Simulation summary

trigonal NbWCN (space group P3m1), external pressure of 9 GPa by DFT (PBEsol) => volume 10 A^3/atom
tetragonal ordered Hg0.5Cd0.5Se0.5Te0.5 (space group P-4m2), in the unit cell of HgZnSeTe by DFT (PBEsol) (remark: doubtful: the gap is so narrow that the bands may be crossed or inverted) => computed direct band gap 0.016 eV